Simulation summary

| crystal | space group | functional | result |
|---|---|---|---|
| TaC2H6SeCl5 | Cmc21, orthorhombic | r²SCAN+rVV10 | occupied Se 4p band center relative to the valence band maximum -2.24 eV; n(Cl 3p) per atom summed over filled states 5.3; occupied Cl 3p band center relative to the valence band maximum -2.41 eV |
| AsSeSi | Pnna, orthorhombic | r²SCAN+rVV10 | occupied Se 4p band center relative to the valence band maximum -2.61 eV |